Simulation summary

Compound	System	Method	Result
α-quartz SiO₂	Cuᵢ–B_Si center, charge 0, C1 symmetry, local vibrational mode: the 2nd highest of 4, in a phonon gap	DFT (r2SCAN)	normalized kinetic energy distribution (KED) weight in the mode for a neighboring O atom 1.51 Å away from the defect's B 0.04; modal KE fraction (nearby Si, 3rd highest value of 3) 0.03; angle between the c axis and the displacement of the defect B atom 30 deg
Si-I	Oᵢ–Ge_Si center, charge 0, C1 but nearly Cs symmetry, local vibrational mode: the 2nd highest of 2, mostly of atoms other than the defect's O	DFT (r2SCAN)	fraction of the mode's kinetic energy on a Si atom 1.61 Å from the defect's O atom (larger fraction of 2 such atoms) 0.48; kinetic energy fraction of the mode localized on the smaller contributor of the 2 Si neighbors at 1.61 Å from the defect O 0.47